DFT results

PBE+D3(BJ) predicts that a neutral Zr-on-Mo antisite defect in ZrMoS3Te (P3m1) (supercell size: 24 atoms) (remark: doubtful: the average over energy may be far from the value at the Fermi level itself, and can even change the other way) has a density of electronic states g(E) within roughly 0.4 eV on either side of the Fermi level of 0.635 states/eV per atom.